{"formula": "the aqueous cleavage of the Ga-Sb bond of Ga(OH)2(H2O)-SbH2 (a cluster model of GaSb) by water", "case": "3 further explicit waters, in pure water, hydrolysis", "xc": "ωB97M-V/SMD//B3LYP-D4", "remark": "this method missed its lab check; the metal has fewer neighbors than in many solids, so may react far more easily than its film; the metal may hold too few waters; ωB97M-V's barriers on metals are below measured ones", "Gibbs free energy barrier at 25 °C (largest rise from the reactants or any preceding minimum) [kJ mol⁻¹]": 103.8, "log10 of the reaction rate per bond in 1/s from the Eyring equation for pure water at 25 °C": -5.4}